The initial uptake of MoCl5 with no inhibitor on bare (110) face of NiAl vs. amorphous SiO2 with 4.1 OH per nm² (P_prec = 10 Pa) was studied in transition-state theory on rev-vdW-DF2//r²SCAN+rVV10 (no better than guessing on published processes) (remark: this method missed its lab check on sticking probabilities; first steps on ideal surfaces, not a film's selectivity; one patch of a glass that a learned potential made; the slab has a lower form; this approach missed its lab check on selectivity; uptake on NiAl(110) may be too high; uptake on SiO2 may be too low), where its log₁₀ of the uptake-rate ratio of NiAl(110) to SiO2 at 250 °C equals 2.0, its log₁₀ of the uptake-rate ratio of NiAl(110) to SiO2 at 400 °C equals 2.5 and its log₁₀ of the uptake-rate ratio of NiAl(110) to SiO2 at 550 °C equals 2.8.